{"compound": "α-cristobalite SiO2(101) with 4.9 single silanols per nm²", "system": "band of the Mo-O stretch of O bonded to Mo and Si (mixed with the Si-O stretch of O bonded to Mo and Si; one mode per cell) at the reacting site before the step O-MoCl4* + AlMe3 → O-MoMeCl3* + AlMe2Cl (earlier: MoCl5 binds at O-H and loses Cl as HCl), 1.6 nm² cell", "method": "r2SCAN+rVV10", "remark": "such values missed their lab check in r2SCAN+rVV10", "harmonic vibrational frequency [1/cm]": 954}
{"compound": "bare Ru(0001)", "system": "band of the skeletal bend at CH bonded to two C and Ru (mixed with the bend of CH bonded to two C and Ru; the 2nd highest in wavenumber of 4 such; one mode per cell) at the reacting site after the step RuCp2 → C10H9Ru* + H* (RuCp2 dissociates at a C-H bond of a ring), 1.0 nm² cell", "method": "rev-vdW-DF2", "remark": "such values missed their lab check in r2SCAN+rVV10; the product may have lower forms", "harmonic vibrational frequency [1/cm]": 778}
{"compound": "β-gallium sesquioxide", "space_group": "C2/m", "system": "(O_{i}–Ge_{Ga}) defect complex, charge +1, at a 6-fold site of Ga and a 3-fold site of O, C1 symmetry, local vibrational mode: the only one, mainly a stretch of O-O", "method": "r²SCAN", "remark": "its lab check passed, but had no case like this", "harmonic frequency [1/cm]": 1042, "harmonic wavenumber after ¹⁶O → ¹⁸O isotopic substitution of the defect's oxygen [1/cm]": 1011, "harmonic LVM frequency (¹⁸O instead of ¹⁶O on one atom 1.43 Å away from the defect oxygen) [1/cm]": 1016}
{"compound": "4H-carborundum", "system": "(F_{i}–Mg_{Si}) defect complex, 4H polytype, charge -1, C1 but nearly Cs symmetry, local vibrational mode: the 3rd highest of 6 found about its light atoms, mostly of atoms other than the defect's F and Mg", "method": "r²SCAN", "remark": "the structure changed as it relaxed; further local modes may be missing; may lie within the host's longitudinal optical band", "harmonic frequency [1/cm]": 979}
{"compound": "wurtzite gallium mononitride", "space_group": "P6_3mc", "system": "(N_{i}–P_{N}) defect complex, charge -1, C1 symmetry, local vibrational mode: the highest of 3 found about its light atoms, shared by the defect's P and N", "method": "RPBE at r2SCAN's lattice", "harmonic frequency [1/cm]": 931}
{"compound": "amorphous InGaZnO4 with 6.9 OH per nm²", "system": "band of the scissor of CH2 bonded to C and Zn (one mode per cell) at the reacting site after the step O-H* + ZnEt2 → O-ZnEt* + C2H6, 1.2 nm² cell", "method": "r2SCAN+rVV10", "remark": "such values missed their lab check in r2SCAN+rVV10; one small patch, and a learned potential made the glass; noisy force constants; the product may have lower forms", "harmonic vibrational frequency [1/cm]": 1445}
{"compound": "zinc-blende gallium monoarsenide", "system": "(Si_{As}–Ga_{As}) defect complex, charge -1, Cs symmetry, local vibrational mode: the 3rd highest of 3", "method": "RPBE at r2SCAN's lattice", "remark": "the structure may be metastable in r2SCAN", "ω_harm (64-site cell, 1 k-point) [1/cm]": 313}
{"compound": "hydroxylated (0001) face of La2O3 in the hexagonal phase with an areal density of 10.0 OH per nm²", "system": "band of the bend of OH bonded to three La (mixed with the bend of OH bonded to Hf and two La; the 2nd highest in wavenumber of 4 such; 2 modes per cell) at the reacting site before the step O-H* + O-HfCl3* → (O)2HfCl2* + HCl (earlier: HfCl4 binds at O-H and loses Cl as HCl), 1.2 nm² supercell", "method": "rev-vdW-DF2", "remark": "such values missed their lab check in r2SCAN+rVV10; one of several forms of this termination", "intensity-weighted mean harmonic frequency [1/cm]": 620}
{"compound": "zinc-blende ZnTe", "system": "(V_{Te}–N_{Te}) defect complex, charge +1, Cs symmetry, local vibrational mode: the 2nd highest of 6 found about its light atoms", "method": "RPBE at r2SCAN's lattice", "remark": "the structure may be metastable in r2SCAN; further local modes may be missing", "ω_harm (64-site cell, 1 k-point) [1/cm]": 507}
{"compound": "β-Si3N4(0001) (NH2: 6.0 nm⁻², NH: 6.0 nm⁻²)", "system": "band of the rock of NH2 bonded to Si (mixed with the Si-N stretch of NH bonded to Hf and Si; the lower in wavenumber of 2 such; one mode per cell) at the reacting site after the step N-H* + HfCp(NMe2)3 → N-Hf(C5H5)(NMe2)2* + HNMe2, 1.5 nm² supercell", "method": "GGA-PBEsol", "remark": "such values missed their lab check in r2SCAN+rVV10; the product may have lower forms", "harmonic vibrational frequency [1/cm]": 862}
{"compound": "otherwise H-covered Si(001)-2×1", "system": "band of the antisymmetric deformation of SiH3 bonded to Si (2 modes per cell) at the reacting site after the step SiH3CH3(g) → SiH3* + CH3* (at the two atoms of one dimer (bare Si and bare Si)), 2.4 nm² cell", "method": "GGA-PBEsol", "remark": "the product may have lower forms", "intensity-weighted mean harmonic frequency [1/cm]": 887}
{"compound": "diamond-cubic germanium", "space_group": "Fd-3m", "system": "(P_{Ge}–C_{Ge}) defect complex, at the measured lattice, charge -1, C3v symmetry, local vibrational mode: the 2nd highest of 2, 2-fold degenerate", "method": "HSE", "ω_harm (64-site cell, 1 k-point) [1/cm]": 357}
{"compound": "wurtzite zinc monoxide", "space_group": "P6_3mc", "system": "(Na_{Zn}–In_{Zn}) defect complex, charge 0, Cs symmetry, local vibrational mode: the only one, in a phonon gap", "method": "PBEsol at r2SCAN's lattice", "remark": "its lab check passed, but had no case like this", "harmonic frequency [1/cm]": 273}
{"compound": "rhombohedral lanthanum aluminium oxide", "space_group": "R-3c", "system": "(N_{O}–Mg_{Al}) defect complex, charge +4, C1 symmetry, local vibrational mode: the highest of 4 found about its light atoms, mainly a stretch of O-N", "method": "PBEsol at r2SCAN's lattice", "remark": "its lab check passed, but had no case like this", "harmonic frequency [1/cm]": 1154}
{"compound": "AlN(10-10) with 1 ML NH2 atop surface Al and 1 ML H atop surface N (one per site)", "system": "band of the scissor of NH2 bonded to Al and Hf (one mode per cell) at the reacting site after the step N-H* + N-Hf(NH2)3* → (N)2Hf(NH2)2* + NH3 (earlier: HfCl4 binds at N-H and loses Cl as HCl, then NH3 replaces the grafted group's Cl with NH2, releasing HCl (three times)), 0.9 nm² supercell", "method": "GGA-PBEsol", "remark": "the product may have lower forms", "harmonic vibrational frequency [1/cm]": 1391}
{"compound": "bare Mo(110)", "system": "band of the scissor of NH2 bonded to Mo and N (one mode per cell) at the reacting site after the step N2H4 → NHNH2* + H* (N2H4 dissociates at a bond to H), 1.1 nm² cell", "method": "GGA-PBEsol", "remark": "such values missed their lab check in r2SCAN+rVV10; the product may have lower forms", "harmonic vibrational frequency [1/cm]": 1519}